Calculated properties

crystal & symmetry & case & method & remark & result \\
\hline
SrGaB$_{2}$O$_{6}$ & R$\bar{3}$ & +1% biaxial strain in the (0001) plane & PET-OMat-S (machine-learned potential) & - & volume 11.8 A^3/atom \\
Ca$_{4}$AsTe$_{2}$Cl & I4/mmm & on the lattice of Ca4SbTe2Cl & r²SCAN & - & mean NN distance 3.032 Å; mean As-site bond distance (CN = 6) 3.039 Å \\
zircon-type yttrium orthophosphate & - & - & r²SCAN & - & E$_{form}$ -3.36 eV/atom \\
ordered Ba$_{0.5}$Sr$_{0.5}$I$_{1.5}$Cl$_{0.5}$ & R3m & - & r²SCAN & - & crystallographic density D$_{x}$ 4.175 g/cm3; mean NN distance 3.273 Å; a 5.680 Å; c lattice constant 27.38 Å; average distance d$_{avg}$ from Cl to the 4 nearest atoms 3.395 Å; average distance d$_{avg}$ from I to the 4 nearest atoms 3.484 Å \\
Sc$_{3}$As$_{2}$S & P$\bar{3}$m1 & - & DFT-LDA & - & E$_{form}$ -1.70 eV/atom \\
Sr$_{2}$AlAsO$_{6}$ & Fm$\bar{3}$m & +2% uniaxial strain along [111], other dimensions held & r2SCAN+D3(BJ)-ATM & without LO-TO splitting & highest Γ-point phonon frequency 782 cm⁻¹ \\
ordered Mg$_{0.5}$Cd$_{0.25}$Zn$_{0.25}$O & R3m & - & GGA-PBEsol & - & wavenumber of the lowest-lying optical phonon at the Brillouin zone centre (negative if imaginary) 95.78 cm⁻¹; mean clamped-ion dielectric constant 4.586; long-wavelength refractive index n$_{∞}$ averaged over polarisation directions 2.141; signed birefringence (n$_{ε}$ − n$_{ω}$) -0.017 \\
InBPSb & P2$_{1}$/m & - & HSE & without LO-TO splitting & highest Γ-point phonon frequency 823 cm⁻¹ \\